PET-MAD-S 1.6 (machine-learned potential) predicts that MgCd5SSe5 (space group R3) (remark: without LO-TO splitting) has a highest Γ-point phonon frequency of 282 cm⁻¹.
PET-MAD-S 1.6 (machine-learned potential) gives CaAs3 (space group C2/m) (remark: without LO-TO splitting) a highest Γ-point phonon frequency of 244 cm⁻¹.